r2SCAN gives monoclinic CaO6Ta2 (space group #12) an E(VB) − E(VB−1) of 0.10 eV.
r2SCAN predicts that cubic AgIrMgZn (space group #216) has an E_form of -0.21 eV per atom.
r2SCAN gives tetragonal FeVZn2 (space group #139) a modulus of rigidity of 59.5 GPa, a Young's modulus of elasticity of 152 GPa, a ν of 0.28, a density of 7.49 g cm⁻³, a bulk modulus of elasticity of 114 GPa and a universal elastic anisotropy (AU) of 4.1.
r2SCAN gives monoclinic F7HfNa3 (space group #8) a conduction-band effective mass of 0.64 m0.
r2SCAN predicts that orthorhombic C4CrTa2Y (space group #63) has an E_form of -0.46 eV per atom.
r2SCAN+U shifted to the HSE06 gap gives SrCaMnGaO5 (space group C2) a refractive index n at 589 nm for polarisation normal to (100) of 1.91, an index of refraction for b-polarized light (589 nm) of 2.02 and a refractive index for 589 nm light polarised parallel to the c-axis of 2.04.
r2SCAN predicts that Ca2NI (space group P63/mmc) has a conduction-band effective mass of 0.74 m0.
r2SCAN gives CoPd2Ag (space group P4/mmm) a Re(ε) at 633 nm of -15 and an ε″(633 nm) of 20.
r2SCAN+U gives rhombohedral C2NiO6Sr (space group #148) a largest on-site spin moment (sphere-integrated) of 1.73 Bohr magnetons.
r2SCAN predicts that orthorhombic GaSiZr2 (space group #38) has a Re(ε) at 633 nm of 6.2 and an ε″(633 nm) of 20.
r2SCAN gives FeNiIr2 (space group I-4m2) a C11 of 362 GPa, a C12 of 228 GPa, a C13 of 207 GPa, a C33 of 437 GPa, a C44 of 156 GPa and a C66 of 156 GPa.
r2SCAN+rVV10 predicts that triclinic C24H22Br6N4O2Pt (space group #2) has a bulk/shear modulus ratio of 2.62, a P-wave velocity VP of 2.97 km/s, a shear wave velocity of 1.50 km/s, a Debye-averaged speed of sound of 1.68 km/s, a Debye temperature (ΘD) of 222 K and a κph,min of 0.65 W m⁻¹ K⁻¹.